First-principles data

| formula | space group | case | theory | remark | result |
|---|---|---|---|---|---|
| antiferroelectric NaCN(101) slab | No. 59 | outermost layer CN, subsurface Na, from the bulk band edges | r2SCAN | - | ionization energy 7.06 eV |
| 2H-MoSe2 | No. 194 | O_Se, Δμ at the growth limit of lowest defect ΔH_f | r²SCAN+rVV10 with HSE06 band edges | - | E_form at the VBM (q = 0) 0.61 eV |
| CuCdGaS3 | No. 8 | Vac_S, Wyckoff position 2a (0.51, 0, 0.23) | r²SCAN with HSE06 band edges | - | (+2/0) transition level above the valence band 0.15 eV; (+2/0) transition level below the conduction band 1.27 eV |
| Sr6ZrO8 | Fm-3m | N on O's site, site 24e at 0.21 0 0 | r²SCAN with HSE06 band edges | further charges may be stable | FWHM at 300 K of the luminescence from electron capture by a centre of charge 0 0.63 eV |
| baddeleyite-type HfO2 | - | Mg_Hf–Y_Hf center | PBE0 | the host may rearrange around Mg_Hf–Y_Hf(+2); the host may rearrange around Mg_Hf(+1); the host may rearrange around Y_Hf(+1) | binding energy for Mg_Hf⁺¹ + Y_Hf⁺¹ ⇌ (Mg_Hf–Y_Hf)⁺² (energy released on pairing) 0.78 eV |
| Na2TeO3(001) slab | No. 14 | outermost layer O (out of NaO2), subsurface Te (out of TeO), O (out of TeO), NaO (out of NaO2), Na, Na, NaO2, TeO, TeO, NaO2 and Na | r2SCAN | - | surface energy γ 0.30 J/m^2 |
| NASICON-type RbSn2(PO4)3 | - | C_O, Wyckoff position 18f (0.04, 0.22, 0.2) | DD-RSH-CAM | - | (+2/0) transition level above the valence band 5.00 eV; (+2/0) transition level below the conduction band 3.32 eV; (0/-1) acceptor level above the valence band 5.15 eV; (0/-1) acceptor level below the conduction band 3.17 eV; (-1/-2) double acceptor level above the valence band 6.71 eV; (-1/-2) double acceptor level below the conduction band 1.60 eV |
| 4H-SiC | No. 186 | O_C–F_i center | HSE06 | - | binding energy for Fermi level at the valence band maximum (energy released on pairing) 1.12 eV; binding energy for Fermi level in the middle of the gap (energy released on pairing) 2.99 eV; binding energy for Fermi level at the conduction band minimum (energy released on pairing) 1.44 eV; binding energy for neutral defects (energy released on pairing) 4.58 eV |
| SrGe7P12 | R-3 | (11-20) surface, ending in Ge over P, from the bulk band edges | r2SCAN | - | ionization energy 4.93 eV |
| Bi2O2(SO4) | No. 15 | Vac_O, Wyckoff position 8f (0.25, 0.47, 0.62), at the chemical potential limit most favorable to the defect | r²SCAN with HSE06 band edges | further charges may be stable | E_form at the VBM (q = +2) -2.84 eV; E_form at the VBM (q = +1) -0.26 eV; E_form at the VBM (q = 0) 2.09 eV |
| SrSc2O4 | No. 62 | Vac_O, on the 4c site with fractional coordinates (0.07, 0.25, 0.57) | r²SCAN with HSE06 band edges | further charges may be stable | number of unpaired electrons per defect of charge +2 0.00; number of unpaired electrons per defect of charge +1 1; number of unpaired electrons per defect of charge 0 0.00 |
| TaPtTe5(010) slab | No. 63 | outermost layer Te, subsurface 2 Te | r²SCAN+rVV10 | - | surface energy γ 0.18 J/m^2 |
| Ge | - | Al_Ge–F_i center | r2SCAN | - | binding energy for Al_Ge⁻¹ + F_i⁺¹ ⇌ (Al_Ge–F_i)⁰ (energy released on pairing) 1.23 eV; binding energy for Al_Ge⁻¹ + F_i⁻¹ ⇌ (Al_Ge–F_i)⁻² (energy released on pairing) 0.37 eV |
| UAu2 | No. 191 | Mn at infinite dilution | r2SCAN | it replaces Au; with a chemical potential of -0.72 eV for the replaced atom | heat of solution with respect to the pure elemental solute 0.21 eV |
| AlPAs (24.6% As) | No. 216 | random solid solution | HSE06 | - | calculated band gap 2.20 eV |
| PbUO2(SeO3)2 | No. 26 | Vac_O, on the 4c site with fractional coordinates (0.35, 0.35, 0.61) | r²SCAN with HSE06 band edges | further charges may be stable | ZPL position for hole capture by a center of charge 0 1.86 eV; lattice relaxation energy for hole capture by the 0 charge state 1.06 eV; mean energy of the phonons coupled to hole capture by a centre of charge 0 50 meV; classical hole capture barrier (q = 0) 0.15 eV; peak photon energy emitted if hole capture by the 0 charge state is radiative 0.81 eV; full width at half maximum of the emission band at 300 K for hole capture at charge 0 0.63 eV |